Calculated properties

Task: estimate the r2SCAN+rVV10 result for MoTeS (P63mc).
Answer: energy of exfoliation 29.3 meV Å⁻², exfoliation energy 95 meV atom⁻¹, vacuum level shift ΔE_vac across the layer 1.52 eV and single-layer thickness (outermost atoms, center to center) 3.36 angstrom

Task: estimate the r2SCAN+rVV10 result for PuKBr4 (C2/m, no. 12).
Answer: energy of exfoliation 10.0 meV Å⁻², exfoliation energy 62 meV atom⁻¹, monolayer ionization energy 5.99 eV and 1L electron affinity 5.10 eV